Calculated properties

## C8H9N3O (P-1)
r²SCAN+rVV10 results
effective electron mass at 16° to the [101] direction: 4.3 mₑ
m$_e$* at 22° from the (100) plane normal: 6.4 mₑ
effective electron mass along a direction 8° from [010]: 8.4 mₑ

## Sr2Ga2O5 (Pbca)
DFT-r2SCAN results
m$_e$* along a: 0.37 mₑ
electron effective mass along [001]: 0.37 mₑ
m$_e$*[010]: 0.38 mₑ

## Rh$_2$CrK$_3$Se$_6$ (C2/m)
DFT-r2SCAN results
m$_e$* along a: 0.45 mₑ
m$_e$*[010]: 0.49 mₑ
m$_e$* (⊥ ab): 1.1 mₑ

## InTmSrBr$_6$ (P$\bar{3}$1c)
r²SCAN+rVV10 results
effective mass of electrons in the (001) plane: 1.5 mₑ
electron effective mass along [001]: 0.90 mₑ

## NpCs$_2$O$_2$Cl$_4$ (I4/mmm)
r²SCAN+rVV10 results
effective mass of electrons in the (001) plane: 4.8 mₑ

## CdLaPO (R$\bar{3}$m)
DFT-r2SCAN results
effective mass of electrons in the (001) plane: 0.94 mₑ
electron effective mass along [001]: 0.45 mₑ

## LuPoBr (Pmmn)
r²SCAN+rVV10 results
m$_e$*[010]: 0.44 mₑ
m$_e$* along a: 0.73 mₑ
electron effective mass along [001]: 1.6 mₑ

## NaCHN$_4$·H$_2$O (Pmma)
r²SCAN+rVV10 results
m$_e$* along a: 1.6 mₑ
electron effective mass along [001]: 2.1 mₑ
m$_e$*[010]: 9.2 mₑ

## SrNaAsO$_4$ (Pnma)
DFT-r2SCAN results
electron effective mass along [001]: 0.46 mₑ
m$_e$* along a: 0.48 mₑ
m$_e$*[010]: 0.52 mₑ

## Cr$_2$CuO$_4$H (P$\bar{6}$m2)
r²SCAN+U results
effective mass of electrons in the (001) plane: 1.5 mₑ
electron effective mass along [001]: 2.0 mₑ

## Rb3Ho3US8 (R-3m)
r²SCAN+rVV10 results
effective mass of electrons in the (001) plane: 3.2 mₑ

## CuLi$_3$H$_4$ (Pmn2$_1$)
DFT-r2SCAN results
m$_e$*[010]: 0.40 mₑ
m$_e$* along a: 0.53 mₑ
electron effective mass along [001]: 0.84 mₑ